formula, system, theory, remark, "energy of the effective phonon mode at charge +1, 1D configuration coordinate for the +1/0 transition [meV]", "Huang–Rhys factor for lattice relaxation after the charge-state change +1 → 0, evaluated in charge state 0", "energy of the effective phonon mode at charge 0, 1D configuration coordinate for the +1/0 transition [meV]", 0 K emission peak width (FWHM) for capture of a CBM electron by the +1 charge state [eV]
GaAs, "Si replacing As neighboring the As vacancy, net magnetization 1 μB (q = +1), 0 μB (q = 0)", HSE06, one charge is never the lowest (negative U); one vibration describes it poorly; such values missed their lab check, 10, 55, 12, 0.13